{"compound": "Al₂Si₂S₃O₃", "space_group": "P1", "method": "r2SCAN+D4", "remark": "doubtful: the cell and its end members may not have kept one structure", "ΔH_mix relative to AlSiO₃ (P3̄1m) and AlSiS₃ (P3̄1m) [meV atom⁻¹]": 115.6}